Calculated properties

| Formula | Symmetry | Case | Theory | Remark | Result |
|---|---|---|---|---|---|
| monoclinic hafnium oxide | - | complex formed by Si at the Hf position and a Hf-site vacancy (Si<sub>Hf</sub>–V<sub>Hf</sub>), most stable configuration on the diffusion path | HSE06 hybrid DFT | a rival form or path lies close; not checked against measurements | lowest diagonal component of the elastic dipole tensor in its principal axes, for charge state -4 and a Fermi level at the valence band edge (positive if it swells the crystal) 4.5 eV; elastic dipole tensor, middle principal component, q = -4, E<sub>F</sub> at VBM, positive if the defect expands the lattice 7.8 eV; elastic dipole tensor, max. principal value (q = -4, E<sub>F</sub> at VBM, > 0 for expansion) 23.8 eV |
| 4H-silicon carbide | P6<sub>3</sub>mc | complex formed by a F interstitial defect and an O interstitial defect (F<sub>i</sub>–O<sub>i</sub>), global-minimum configuration found for each charge state | r2SCAN meta-GGA | not checked against measurements | lowest diagonal component of the elastic dipole tensor in its principal axes, for charge state -1 and a Fermi level at the valence band edge (positive if it swells the crystal) 10.1 eV; elastic dipole tensor, middle principal component, q = -1, E<sub>F</sub> at VBM, positive if the defect expands the lattice 15.1 eV; elastic dipole tensor, max. principal value (q = -1, E<sub>F</sub> at VBM, > 0 for expansion) 45.3 eV |